First-principles data

Ge_In in ordered BaMg2In0.5Ga1.5 [P-4m2, no. 115] (1 in 4) was studied in HISS, where its electronic density of states near the Fermi level (within about 0.4 eV) equals 0.507 states/eV per atom.
Within SCAN+rVV10, Mg substituting for Tl in Fr2AgTlI6 [Fm-3m] (1 in 4) (remark: doubtful) is found to have an electronic density of states near the Fermi level (within about 0.4 eV) of 0.537 states/eV per atom.
CuY3Mg3Ge2 [P-62m, no. 189] was studied in r2SCAN, where its electronic density of states near the Fermi level (within about 0.4 eV) equals 0.323 states/eV per atom.
Within LDA, Ir4YCa [F-43m, no. 216] is found to have an electronic density of states near the Fermi level (within about 0.4 eV) of 0.772 states/eV per atom.